Calculated properties

* reaction ZrCl3(NH2)(g) + e⁻ → ZrCl3⁺(g) + NH2(g) + 2e⁻: CCSD(T)//ωB97X-D3(BJ) (remark: not checked against measurements) thermodynamic energy threshold E_thr at 0 K 12.16 eV
* the gas-phase dissociative electron attachment e⁻ + SiMe(NMe2)3 → Si(NMe2)3⁻ + CH3: r²SCAN-D4//ωB97X-D3(BJ) (remark: not checked against measurements) thermodynamic energy threshold E_thr at 0 K 2.69 eV
* ZrF2Cl⁻ formation by electron attachment to gas-phase ZrF2Cl2 with loss of a neutral chlorine atom: r²SCAN-D4//ωB97X-D3(BJ) (remark: not checked against measurements) thermodynamic energy threshold E_thr at 0 K 4.12 eV
* the gas-phase dissociative electron attachment e⁻ + ZrF4(NHMe2) → ZrF3(NHMe2)⁻ + F: ωB97M-V//ωB97X-D3(BJ) (remark: not checked against measurements) thermodynamic energy threshold E_thr at 0 K 6.42 eV
* the gas-phase dissociative electron attachment e⁻ + TiCl4(AsH3) → TiCl4⁻ + AsH3: r²SCAN-D4//ωB97X-D3(BJ) (remark: not checked against measurements) thermodynamic energy threshold E_thr at 0 K -2.42 eV
* EI fragmentation SiF2(NH2) + e⁻ → [NH2]⁺ + SiF2 + 2e⁻ (gas phase): ωB97M-V//ωB97X-D3(BJ) (remark: not checked against measurements) thermodynamic energy threshold E_thr at 0 K 13.48 eV
* the gas-phase dissociative ionization e⁻ + AlMe(OMe) → Al(OMe)⁺ + CH3 + 2 e⁻: r²SCAN-D4//ωB97X-D3(BJ) (remark: not checked against measurements) thermodynamic energy threshold E_thr at 0 K 9.98 eV
* gas-phase dissociative ionization e⁻ + BCl2(OMe) → BCl(OMe)⁺ + Cl + 2 e⁻: CCSD(T)//ωB97X-D3(BJ) (remark: not checked against measurements) thermodynamic energy threshold E_thr at 0 K 11.71 eV
* the gas-phase dissociative electron attachment e⁻ + AsF2Cl → AsF2 + Cl⁻: r²SCAN-D4//ωB97X-D3(BJ) (remark: not checked against measurements) thermodynamic energy threshold E_thr at 0 K -0.04 eV
* gas-phase dissociative electron attachment e⁻ + MoO2Cl(NMe2) → MoOCl(NMe2) + O⁻: PBE0-D3(BJ)//ωB97X-D3(BJ) (remark: not checked against measurements; a ground state's spin is unsure) thermodynamic energy threshold E_thr at 0 K 4.99 eV
* dissociative electron attachment to gas-phase GaH2Cl yielding Cl⁻ and GaH2: r²SCAN-D4//ωB97X-D3(BJ) (remark: not checked against measurements) thermodynamic energy threshold E_thr at 0 K 0.97 eV
* gas-phase ion-pair dissociation e⁻ + MnO2 → MnO⁺ + O⁻ + e⁻: r²SCAN-D4//ωB97X-D3(BJ) (remark: not checked against measurements) thermodynamic energy threshold E_thr at 0 K 12.15 eV
* InO⁻ formation by electron attachment to gas-phase In(O)H with loss of a neutral hydrogen atom: PBE0-D3(BJ)//ωB97X-D3(BJ) (remark: not checked against measurements) thermodynamic energy threshold E_thr at 0 K 0.26 eV
* dissociative electron attachment to gas-phase Hf(CF3)Cl3 yielding Cl⁻ and Hf(CF3)Cl2: PBE0-D3(BJ)//ωB97X-D3(BJ) (remark: not checked against measurements) thermodynamic energy threshold E_thr at 0 K 1.84 eV
* gas-phase dissociative electron attachment e⁻ + Mo(EtCp)(CO)(NO) → Mo(EtCp)(CO)⁻ + NO: ωB97M-V//ωB97X-D3(BJ) (remark: not checked against measurements; a ground state's spin is unsure) thermodynamic energy threshold E_thr at 0 K 2.35 eV
* gas-phase dissociative electron attachment e⁻ + SbH2Et → SbHEt⁻ + H: PBE0-D3(BJ)//ωB97X-D3(BJ) (remark: not checked against measurements) thermodynamic energy threshold E_thr at 0 K 1.64 eV
* dissociative ionization of gas-phase GeH2(GeH3) by electron impact to give GeH(GeH3)⁺ + H + 2e⁻: PBE0-D3(BJ)//ωB97X-D3(BJ) (remark: not checked against measurements) thermodynamic energy threshold E_thr at 0 K 10.61 eV
* gas-phase dissociative electron attachment e⁻ + In(allyl)Me2 → In(allyl)Me + CH3⁻: ωB97M-V//ωB97X-D3(BJ) (remark: not checked against measurements) thermodynamic energy threshold E_thr at 0 K 2.64 eV
* the gas-phase dissociative electron attachment e⁻ + n-C6H14 → CH3CH2CH2CH2CH2 + CH3⁻, parent molecule: hexane: CCSD(T)//ωB97X-D3(BJ) (remark: not checked against measurements) thermodynamic energy threshold E_thr at 0 K 3.72 eV
* gas-phase ion-pair formation e⁻ + ZrCl3(NEt2) → ZrCl2(NEt2)⁺ (rearranged) + Cl⁻ + e⁻: r²SCAN-D4//ωB97X-D3(BJ) (remark: not checked against measurements) thermodynamic energy threshold E_thr at 0 K 7.92 eV
* gas-phase dissociative ionization e⁻ + Ir(Me-amd)(C2H4) → Ir(C2H4) + Me-amd⁺ (rearranged) + 2 e⁻, Me-amd: N,N'-dimethylacetamidinato: B2GP-PLYP-D3(BJ)//ωB97X-D3(BJ) (remark: not checked against measurements) thermodynamic energy threshold E_thr at 0 K 11.90 eV
* gas-phase dissociative ionization e⁻ + Ir(C5Me5)(cod) → Ir(C5Me5) + cod⁺ + 2 e⁻, cod: 1,5-cyclooctadiene: ωB97M-V//ωB97X-D3(BJ) (remark: not checked against measurements; a ground state's spin is unsure) thermodynamic energy threshold E_thr at 0 K 13.74 eV
* dissociative electron attachment to gas-phase Al(CF3)2 forming CF3⁻ and Al(CF3): ωB97M-V//ωB97X-D3(BJ) (remark: not checked against measurements) thermodynamic energy threshold E_thr at 0 K -0.31 eV
* gas-phase dissociative electron attachment e⁻ + Sb(NMe2) → Sb⁻ + NMe2: CCSD(T)//ωB97X-D3(BJ) (remark: not checked against measurements; a ground state's spin is unsure) thermodynamic energy threshold E_thr at 0 K 0.82 eV